r2SCAN+rVV10 run on monoclinic As2Se3 [P21/c], interstitial Au finished: Bader charge of the Au atom in charge state +3 = 0.21 e, Bader charge of the Au atom in charge state +2 = 0.18 e, Bader charge of the Au atom in charge state +1 = -0.01 e, Bader charge of the Au atom in charge state -1 = -0.13 e